Calculated properties

[r²SCAN] Mo at a (20-21)[1-210] STGB in hcp Ru, replacing Ru, 1.39 solute atoms per nm²: shortest Mo-Ru distance = 2.67 Å, Bader charge of the Mo solute = 0.84 e, expansion normal to the boundary, relative to the clean one = 0.02 Å